DFT results

SrSn(PO4)2 in C2/c, no. 15, Al_Sn by r2SCAN with HSE06 band edges (remark: further charges may be stable) → ε(0/-1) − Ev 1.81 eV, Ec − ε(0/-1) 4.01 eV
YWN3 in P2_1/m, no. 11, O_N, 2e site (0.07, 0.25, 0.65) by HSE06 (remark: further charges may be stable) → ε(+1/0) − Ev 2.21 eV, Ec − ε(+1/0) 0.18 eV
cinnabar-type HgSe in P3221, Br on Se's site by r2SCAN+rVV10 with HSE06 band edges (remark: further charges may be stable) → ε(+1/0) − Ev 1.41 eV, Ec − ε(+1/0) 0.02 eV
HfZrO4 in Pc, Al on Hf's site next to La on Hf's site, an ordered alloy by r2SCAN (remark: the host may rearrange around Al_Hf–La_Hf(0)) → ε(0/-2) − Ev 0.78 eV
CdGa4As4Se in R3m, no. 160, Mg_Ga, position 3a, x/a = 0, y/b = 0, z/c = 0.2 by HSE06 → ε(0/-1) − Ev 0.04 eV, Ec − ε(0/-1) 1.07 eV
benitoite-type BaSi4O9, P_Si, 6k position, fractional coordinates 0.45, 0.03, 0.25 by HSE06 → ε(+1/-1) − Ev 4.83 eV, Ec − ε(+1/-1) 1.35 eV
Sr2ZnWO6 in P21/c, Zn on W's site by HSE06 (remark: The perfect crystal gains by a distortion that a defect or a carrier set off in another calculation, so it is probably unstable at 0 K, and these numbers are for the undistorted form) → ε(-3/-4) − Ev 2.14 eV, Ec − ε(-3/-4) 2.44 eV
barium magnesium disilicate in C2/c, no. 15, Al_Si by r2SCAN with HSE06 band edges (remark: further charges may be stable) → ε(0/-1) − Ev 1.86 eV, Ec − ε(0/-1) 4.39 eV
GeAs2O4 in P2_1/c, no. 14, As_i by HSE06 (remark: further charges may be stable) → ε(+3/+2) − Ev 0.66 eV, Ec − ε(+3/+2) 3.32 eV, ε(+2/+1) − Ev 1.24 eV, Ec − ε(+2/+1) 2.74 eV, ε(+1/0) − Ev 1.56 eV, Ec − ε(+1/0) 2.42 eV
monoclinic Cu2SiS3 in Cc, N on S's site, site 4a at 0.39 0.08 0.14 by r2SCAN with HSE06 band edges → ε(0/-1) − Ev 0.13 eV, Ec − ε(0/-1) 2.33 eV
chalcopyrite ZnSnP2 in I-42d, interstitial Sn by HSE06 → ε(+4/+3) − Ev 0.39 eV, Ec − ε(+4/+3) 1.28 eV
ordered Cd0.5Zn0.5S in Pna2_1, no. 33, V_S, position 4a, x/a = 0.1, y/b = 0.14, z/c = 0.61 by HSE06 (remark: further charges may be stable) → ε(+2/0) − Ev 1.47 eV, Ec − ε(+2/0) 1.21 eV
CuHg2AlTe4 in Pmn21, N on Te's site, site 2a at 0 0.14 0.65 by HSE06 → ε(0/-1) − Ev 0.03 eV, Ec − ε(0/-1) 0.98 eV
Cu2SiSeS2 in Imm2, no. 44, H_i by r2SCAN with HSE06 band edges → ε(+1/-1) − Ev 0.55 eV, Ec − ε(+1/-1) 0.71 eV
zinc blende Ge0.5Si0.5, F_i by r2SCAN with HSE06 band edges → ε(+1/-1) − Ev 0.41 eV, Ec − ε(+1/-1) 0.69 eV
Cu2BeSiTe4 in I-42m, no. 121, V_Be by r2SCAN+rVV10 with HSE06 band edges → ε(0/-1) − Ev 0.04 eV, Ec − ε(0/-1) 0.78 eV, ε(-1/-2) − Ev 0.14 eV, Ec − ε(-1/-2) 0.68 eV